Computed values

Formula & Symmetry & Case & Method & Arrhenius activation energy of hydrogen diffusivity with 2% of hydrogen sites unoccupied from MD simulations using a foundation potential [eV] \\
\hline
cubic rubidium calcium hydride & Pm-3m, cubic & element: H, temperature: 600, vacancies: 2 & PET-MAD, by classical dynamics & 0.22 \\
orthorhombic ordered Ba$_{0.5}$Ca$_{0.5}$H$_{2}$ & Pmc2$_{1}$, orthorhombic & element: H, temperature: 600, vacancies: 2 & PET-MAD, by classical dynamics & 0.81 \\